At the B3LYP level, monoclinic In2Ga2AlSb3As2 (Cm, #8) (remark: doubtful: it includes the strain energy of another functional's geometry) shows a ΔE_mix vs. Cm In2Ga2AlSb5 and Cm In2Ga2AlAs5 of 16.88 meV atom⁻¹.